First-principles data

We ran r²SCAN+rVV10//rev-vdW-DF2 on the F-transfer step from adsorbed OCFO to the Ir(100) surface, OCFO* → CO₂* + F* (remark: not checked against measurements) and found that its energy change of the surface reaction, each species adsorbed on its own is 0.01 eV. When the etch step (*N)TiF3 + HCl(g) → *NH + TiClF3(g) (HCl breaking the last Ti-N back bond; once the site has reacted with 2 HF; Ti in place of the reacting Si atom; the site also has a dative bond to *NH; the site also has a dative bond to *NH2) on β-Si₃N₄(0001) surface with 6.0 NH₂ groups and 6.0 NH groups per nm² (1.50 nm² cell) is calculated with HSE06-D3(BJ)//r²SCAN+rVV10 (remark: not checked against measurements; the reference surface relaxed to a lower form), the energy of reaction for infinitely separated reactants and products is -0.17 eV, the ΔE (separated reactants → adsorbed products) is -0.15 eV and the desorption energy of the gas-phase product is -0.02 eV. We ran r²SCAN+rVV10//rev-vdW-DF2 on the ligand dissociation step AlH₂(acac)(ad) → AlH₂(ad) + acac(ad) on the Al/Ru-terminated (110) face of RuAl (acac: acetylacetonate) (remark: this method puts whole depositions too far uphill; the slab's lower magnetic state isn't used) and found that its energy change of the surface reaction, each species adsorbed on its own is 1.15 eV. When the elementary step N₂O* → N₂* + O* on CH₂CHCH₂-covered Ru(0001) with 2.9 preadsorbed CH₂CHCH₂ per nm² (1.02 nm² cell) is calculated with rev-vdW-DF2 (remark: not checked against measurements), the energy change of the surface reaction, each species adsorbed on its own is -2.56 eV. When the reaction SiClOCH(CH3)2* → CH3CH(CH3)O* + SiCl* on Si/Ti-terminated Ti5Si3(0001) is calculated with r²SCAN+rVV10//rev-vdW-DF2 (remark: not checked against measurements; run without spin, with rev-vdW-DF2's change with spin added; the program warned about an electronic state), the energy change of the surface reaction, each species adsorbed on its own is -0.65 eV. We ran optB88-vdW//rev-vdW-DF2 on the H-transfer step from adsorbed BHCl₂ to the Rh(100) surface, BHCl₂* → BCl₂* + H* (remark: not checked against measurements) and found that its energy change of the surface reaction, each species adsorbed on its own is -0.27 eV. We ran optB88-vdW//rev-vdW-DF2 on SiH₄* + I* → SiH₃* + HI* on Si-terminated tetragonal MoSi₂(112) at a precoverage of 5.6 I/nm² (1.24 nm² cell) (remark: not checked against measurements; the surface itself rearranges; the layer rearranges into a higher form than its reference, and a lower one may exist; the search may have missed a lower arrangement of the layer) and found that its energy change of the surface reaction, each species adsorbed on its own is 0.57 eV. We ran RPBE//rev-vdW-DF2 on the reaction SiBrI₂* → SiI₂* + Br* on Si-terminated ZrSi₂(021) (axes c < a < b) (remark: not checked against measurements) and found that its energy change of the surface reaction, each species adsorbed on its own is -0.89 eV. We ran optB88-vdW//rev-vdW-DF2 on the H-transfer step from adsorbed CH₂C(O)CCHCHC to the Pt(111) surface, CH₂C(O)CCHCHC* → CHC(O)CCHCHC* + H* (remark: not checked against measurements) and found that its energy change of the surface reaction, each species adsorbed on its own is -0.04 eV. When the etch step HBr(g) → Br (on 3 Ti) + H (on 3 Ti) (HBr breaking its H-Br bond) on unpassivated TiN(111) terminated by Ti (0.93 nm² cell) is calculated with RPBE//r²SCAN+rVV10 (remark: not checked against measurements; its electronic state is in doubt; r2SCAN+rVV10's magnetism here may be an artefact), the reaction energy with the separated reactants as the zero of energy is -3.20 eV. We ran rev-vdW-DF2 on Ni(PF₃)₃* → Ni(PF₃)₂* + PF₃* on the Ni/Si-terminated NiSi(010) surface (b < a < c) (remark: this method puts whole depositions too far uphill; the surface itself rearranges) and found that its energy change of the surface reaction, each species adsorbed on its own is -0.53 eV. We ran RPBE//rev-vdW-DF2 on SiH₂OCH(CH₃)₂* → SiHOCH(CH₃)₂* + H* on the Si/Ti-terminated C54-TiSi₂(131) surface (lattice parameters a < b < c) (remark: not checked against measurements) and found that its energy change of the surface reaction, each species adsorbed on its own is 0.11 eV. When the reaction cyclo[CH(SiI₃)CHCHCHCH]* → (Cp)* + SiI₃* on Co/Si-terminated CoSi₂(110) is calculated with optB88-vdW//rev-vdW-DF2 (remark: not checked against measurements), the energy change of the surface reaction, each species adsorbed on its own is -1.03 eV. When the reaction Mg-O + HF → Mg-F + H-O of one molecule with one Mg-O bond in MgAl₂O₄ in non-crystalline form (at one 2.2 Å bond picked as typical, with the attacked Mg bonded to 5 O, and the leaving O to 2 Al and 2 Mg at angles of 90°, 95° and 106° to the bond) is calculated with r²SCAN on r²SCAN+rVV10 geometries (remark: the same calculation in r2SCAN+rVV10 missed its lab check on reaction energies; a learned potential made the glass; other bonds change too; the search is unsure in glasses with a metal; the molecule falls apart with no barrier), the reaction energy relative to the gas-phase molecule and the pristine glass (negative = exothermic) is -0.71 eV. We ran r²SCAN+rVV10 on the etch step Cl(g) → Cl (on the site's own Ge), with none of the surface's bonds parted, though Ge-Ge is stretched to 3.0 Å (the first reaction of Cl• near the Ge-Si dimer bond of (*Ge)2(*SiCl)GeCl) on Si₀.₅Ge₀.₅(100)-(2×1) with one Cl per dimer atom (at a site where one Ge atom starts bonded to Cl at 2.16, Ge at 2.44, Ge at 2.45, Si at 2.47 Å, 1.22 nm² cell) (remark: not checked against measurements; a structure isn't fully relaxed; its electronic state is in doubt; one random arrangement of the alloy; without the halogen atom's spin-orbit coupling) and found that its reaction energy with the separated reactants as the zero of energy is -1.41 eV. We ran rev-vdW-DF2 on the reaction Ir(CH2CHCH2)* → Ir* + CH2CHCH2* on Si-terminated IrSi(011) (axes b < a < c) precovered with 15.3 Si per nm² (1.57 nm² cell) (remark: this method puts whole depositions too far uphill; the surface itself rearranges; an adsorbed state may be short-lived; the layer is metastable) and found that its energy change of the surface reaction, each species adsorbed on its own is 0.37 eV.